DFT results

A free-standing 2D crystal of ordered W$_{0.5}$Mo$_{0.5}$Te$_{2}$ (Cm) (2 layers) was studied in PBE0@PBE, where its calculated minimum direct band gap equals 2.195 eV. Within PBEsol, neutral V$_{\mathrm{P}}$ in GaP (gallium monophosphide) (C2/m) (under -1% of biaxial strain in the (11-20) plane, 36-atom cell) is found to have a mean outward NN displacement Δr around the defect of -0.277 Å and a largest displacement magnitude among host-lattice atoms of 0.564 Å. Within PET-OMAD-S+D3(BJ) (machine-learned potential), ordered Hf$_{0.75}$Zr$_{0.25}$SiSe (I4mm) is found to have a bulk modulus of 128 GPa. Heusler InCu$_{2}$Sc(110) surface (Fm$\bar{3}$m) (9.1 Å film) was studied in PBE, where its average DOS within approximately ±0.2 eV of the Fermi level equals 0.630 states/eV per atom. Within LDA, P$_{\mathrm{Ge}}$ (site 5 of 6) in ordered Sn$_{0.25}$Si$_{0.25}$Ge$_{0.5}$ (P3m1) (16.7% P) is found to have a calculated highest occupied to lowest unoccupied eigenvalue gap of 0.000 eV. Within LDA, neutral V$_{\mathrm{Ag}}$ in AgGaO$_{2}$ (silver gallate) (P3m1) (36-atom cell, from the pure elements) is found to have a formation enthalpy of 0.85 eV. Within PBEsol, N$_{\mathrm{O}}$ (5-fold site) in SrRuO$_{3}$ (monostrontium ruthenate) (Imma) (1 in 18) is found to have an average DOS within approximately ±0.4 eV of the Fermi level of 0.483 states/eV per atom, a spin polarization P close to the Fermi level of -22.00 %, a total spin moment per cell of 7.889 μB and a max. atomic spin moment m$_{s}$ of 0.945 μB. Within HSE06@PBE, wurtzite SiGe (P63mc) is found to have a calculated largest gap near E$_{F}$ of 0.957 eV and a calculated highest occupied to lowest unoccupied eigenvalue gap of 0.957 eV. As measured, Si0.5Ge0.5 (alloy, amorphous) has an optical gap of 1.45 eV (film, hydrogenated a-Si,Ge:H, about 50 at.% Ge, glow discharge, Tauc plot). Within PET-OMAD-S (machine-learned potential), InGaS3 (R3c) is found to have a VRH shear modulus G of 25.88 GPa, a Young's modulus (Voigt–Reuss–Hill average) of 70.04 GPa, a c$_{11}$ of 137.5 GPa, a c$_{12}$ of 68.69 GPa, a c$_{13}$ of 46.84 GPa and a c$_{33}$ of 120.6 GPa. Within PBEsol, NiAs-type nickel bismuthide(11$\bar{2}$0) surface (6.2 Å film) is found to have a γ$_{surf}$ of 1.01 J/m^2. ilmenite-type zinc tin trioxide(10$\bar{1}$1) surface (R$\bar{3}$) (8.8 Å film) was studied in HSE06@PBE, where its ionization potential (IP) equals 8.24 eV. Neutral V$_{\mathrm{Hf}}$ in PtHfSi (Pnma) (24-atom cell, from the pure elements) was studied in r2SCAN+SOC (remark: doubtful: it includes the strain energy of another functional's geometry), where its formation enthalpy equals 3.42 eV. Neutral F$_{\mathrm{i}}$ in AlGa$_{2}$P$_{3}$ (P3m1) (24-atom cell, from the pure elements) was studied in SevenNet-l3i5 (machine-learned potential), where its formation enthalpy equals -2.27 eV. ordered Ge$_{0.25}$Si$_{0.75}$C (P3m1) was studied in GFN1-xTB (tight binding), where its volume equals 11.7 Å^3/atom. A (110)-oriented slab of LiSi$_{2}$N$_{3}$ (about 9 Å thick (on the ordered crystal's own axes), with Cu for the outermost Li) was studied in WC, where its ionization potential (IP) equals 5.33 eV. MgO (magnesium monoxide) (Fm$\bar{3}$m) was studied in r2SCAN, where its calculated band-gap energy equals 5.57 eV. When it is measured, the band gap is 7.5 eV (cubic).